Computed values

| compound | system | method | remark | result |
|---|---|---|---|---|
| 4H-SiC:In (P63mc, [In] = 1.0×10²¹ cm⁻³, 2.08% of Si sites) | periodic array of neutral dopants, site beside 4 C (hexagonal), at the undoped r2SCAN lattice, site symmetry 3m, no spin-orbit coupling | HSE06 on r²SCAN geometries | not checked against measurements; another form is close in energy, and other methods may prefer it; its carriers are neither clearly free nor bound; the valence band edge is ill-defined | theoretical mean energy of the minority-spin impurity band in the gap (above the valence band edge) 0.09 eV; theoretical bottom of the minority-spin impurity band in the gap (above the valence band edge) 0.05 eV; theoretical top of the minority-spin impurity band in the gap (above the valence band edge) 0.27 eV; filling of the minority-spin impurity band in the gap 41 %; share on In of the minority-spin impurity band in the gap 11 %; share on In's neighbors of the minority-spin impurity band in the gap 29 % |
| SiGe (F-43m) with N on 6.25% of the Si sites (1.5×10²¹ cm⁻³) | ordered alloy, periodic array of neutral dopants, at the undoped r2SCAN lattice, no spin-orbit coupling | HSE06 on r²SCAN geometries | not checked against measurements; its carriers are neither clearly free nor bound | theoretical mean energy of the minority-spin impurity band in the gap (above the valence band edge) 0.86 eV; theoretical bottom of the minority-spin impurity band in the gap (above the valence band edge) 0.29 eV; theoretical top of the minority-spin impurity band in the gap (above the valence band edge) 1.07 eV; filling of the minority-spin impurity band in the gap 26 %; share on N of the minority-spin impurity band in the gap 12 %; share on N's neighbors of the minority-spin impurity band in the gap 35 % |
| GaN (P63mc) with Cd on 2.78% of the Ga sites (1.2×10²¹ cm⁻³) | periodic array of neutral dopants, at the undoped r2SCAN lattice, no spin-orbit coupling | LAK on r²SCAN geometries | not checked against measurements; its carriers are neither clearly free nor bound; the valence band edge is ill-defined | theoretical mean energy of the minority-spin impurity band in the gap (above the valence band edge) 0.18 eV; theoretical bottom of the minority-spin impurity band in the gap (above the valence band edge) 0.09 eV; theoretical top of the minority-spin impurity band in the gap (above the valence band edge) 0.31 eV; filling of the minority-spin impurity band in the gap 17 %; share on Cd of the minority-spin impurity band in the gap 11 %; share on Cd's neighbors of the minority-spin impurity band in the gap 42 % |
| N-substituted 2H-MoSe2 (P63/mmc, 2.08% of Se replaced, N_N = 6.7×10²⁰ cm⁻³) | bulk layered crystal, periodic array of neutral dopants, at the undoped r2SCAN+rVV10 lattice, no spin-orbit coupling | r²SCAN on r²SCAN+rVV10 geometries | not checked against measurements; its carriers are neither clearly free nor bound; the valence band edge is ill-defined | theoretical mean energy of the minority-spin impurity band in the gap (above the valence band edge) 0.12 eV; theoretical bottom of the minority-spin impurity band in the gap (above the valence band edge) 0.02 eV; theoretical top of the minority-spin impurity band in the gap (above the valence band edge) 0.25 eV; filling of the minority-spin impurity band in the gap 17 %; share on N of the minority-spin impurity band in the gap 12 %; share on N's neighbors of the minority-spin impurity band in the gap 16 % |
| aluminum-doped 3C-SiC (F-43m) with [Al_C] = 4.5×10²⁰ cm⁻³ (0.926% of that sublattice) | periodic array of neutral dopants, at the undoped r2SCAN lattice, no spin-orbit coupling | LAK on r²SCAN geometries | not checked against measurements | theoretical mean energy of the minority-spin impurity band in the gap (above the valence band edge) 1.30 eV; theoretical bottom of the minority-spin impurity band in the gap (above the valence band edge) 1.25 eV; theoretical top of the minority-spin impurity band in the gap (above the valence band edge) 1.35 eV; filling of the minority-spin impurity band in the gap 67 %; share on Al of the minority-spin impurity band in the gap 20 %; share on Al's neighbors of the minority-spin impurity band in the gap 31 % |
| cubic SiC (3C, F-43m) with 3.7% of the carbon atoms replaced by boron (1.8×10²¹ cm⁻³) | periodic array of neutral dopants, at the undoped r2SCAN lattice, no spin-orbit coupling | LAK on r²SCAN geometries | not checked against measurements; its carriers are neither clearly free nor bound; the valence band edge is ill-defined | theoretical mean energy of the minority-spin impurity band in the gap (above the valence band edge) 0.24 eV; theoretical bottom of the minority-spin impurity band in the gap (above the valence band edge) -0.16 eV; theoretical top of the minority-spin impurity band in the gap (above the valence band edge) 0.54 eV; filling of the minority-spin impurity band in the gap 57 %; share on B of the minority-spin impurity band in the gap 20 %; share on B's neighbors of the minority-spin impurity band in the gap 20 % |
| 2H-MoSe2:V (P63/mmc, 12.5% Mo-site substitution, [V] = 2.0×10²¹ cm⁻³) | bulk layered crystal, periodic array of neutral dopants, at the undoped r2SCAN+rVV10 lattice, no spin-orbit coupling | HSE06 on r²SCAN+rVV10 geometries | not checked against measurements; its carriers are neither clearly free nor bound; the valence band edge is ill-defined | theoretical mean energy of the minority-spin impurity band in the gap (above the valence band edge) 0.18 eV; theoretical bottom of the minority-spin impurity band in the gap (above the valence band edge) 0.09 eV; theoretical top of the minority-spin impurity band in the gap (above the valence band edge) 0.54 eV; filling of the minority-spin impurity band in the gap 2 %; share on V of the minority-spin impurity band in the gap 17 %; share on V's neighbors of the minority-spin impurity band in the gap 14 % |
| 4H-SiC:In (P63mc, [In] = 3.0×10²¹ cm⁻³, 6.25% of Si sites) | periodic array of neutral dopants, site beside 4 C (hexagonal), at the undoped r2SCAN lattice, site symmetry 3m, no spin-orbit coupling | r2SCAN | not checked against measurements; another form is close in energy, and other methods may prefer it; its carriers are neither clearly free nor bound; the valence band edge is ill-defined | theoretical mean energy of the minority-spin impurity band in the gap (above the valence band edge) 0.33 eV; theoretical bottom of the minority-spin impurity band in the gap (above the valence band edge) -0.28 eV; theoretical top of the minority-spin impurity band in the gap (above the valence band edge) 0.74 eV; filling of the minority-spin impurity band in the gap 39 %; share on In of the minority-spin impurity band in the gap 21 %; share on In's neighbors of the minority-spin impurity band in the gap 53 % |
| 3C-SiC (F-43m) with Al on 6.25% of the C sites (3.0×10²¹ cm⁻³) | periodic array of neutral dopants, at the undoped r2SCAN lattice, no spin-orbit coupling | HSE06 on r²SCAN geometries | not checked against measurements; the valence band edge is ill-defined | theoretical mean energy of the minority-spin impurity band in the gap (above the valence band edge) 1.45 eV; theoretical bottom of the minority-spin impurity band in the gap (above the valence band edge) 1.00 eV; theoretical top of the minority-spin impurity band in the gap (above the valence band edge) 1.96 eV; filling of the minority-spin impurity band in the gap 67 %; share on Al of the minority-spin impurity band in the gap 21 %; share on Al's neighbors of the minority-spin impurity band in the gap 32 % |
| cubic SiC (3C, F-43m) with 3.12% of the silicon atoms replaced by nitrogen (1.5×10²¹ cm⁻³) | periodic array of neutral dopants, at the undoped r2SCAN lattice, site symmetry 3m, no spin-orbit coupling | LAK on r²SCAN geometries | not checked against measurements; the valence band edge is ill-defined | theoretical mean energy of the minority-spin impurity band in the gap (above the valence band edge) 0.41 eV; theoretical bottom of the minority-spin impurity band in the gap (above the valence band edge) 0.12 eV; theoretical top of the minority-spin impurity band in the gap (above the valence band edge) 0.62 eV; filling of the minority-spin impurity band in the gap 100 %; share on N of the minority-spin impurity band in the gap 23 %; share on N's neighbors of the minority-spin impurity band in the gap 25 % |
| indium-doped 3C-SiC (F-43m) with [In_Si] = 4.5×10²⁰ cm⁻³ (0.926% of that sublattice) | periodic array of neutral dopants, at the undoped r2SCAN lattice, no spin-orbit coupling | TASK on r²SCAN geometries | not checked against measurements; its carriers are neither clearly free nor bound; the valence band edge is ill-defined | theoretical mean energy of the minority-spin impurity band in the gap (above the valence band edge) 0.08 eV; theoretical bottom of the minority-spin impurity band in the gap (above the valence band edge) 0.05 eV; theoretical top of the minority-spin impurity band in the gap (above the valence band edge) 0.13 eV; filling of the minority-spin impurity band in the gap 63 %; share on In of the minority-spin impurity band in the gap 8 %; share on In's neighbors of the minority-spin impurity band in the gap 21 % |
| SiGe (F-43m) at 6.25% N occupancy of the Ge site (1.5×10²¹ N atoms per cm³) | ordered alloy, periodic array of neutral dopants, at the undoped r2SCAN lattice, site symmetry 3m, no spin-orbit coupling | TASK on r²SCAN geometries | not checked against measurements; another form is close in energy, and other methods may prefer it | theoretical mean energy of the minority-spin impurity band in the gap (above the valence band edge) 1.11 eV; theoretical bottom of the minority-spin impurity band in the gap (above the valence band edge) 0.67 eV; theoretical top of the minority-spin impurity band in the gap (above the valence band edge) 1.31 eV; filling of the minority-spin impurity band in the gap 0.0 %; share on N of the minority-spin impurity band in the gap 11 %; share on N's neighbors of the minority-spin impurity band in the gap 32 % |